an O vacancy near the interface of amorphous ZrO2 on amorphous Al2O3, 1.8 Å into the amorphous ZrO2 from interface 1 | hybrid DFT (HSE06) (remark: one site in one model; the glass itself may hold the carrier; this method missed its lab check) | (+1/0) charge transition level above the a-ZrO2 VBM 4.55 eV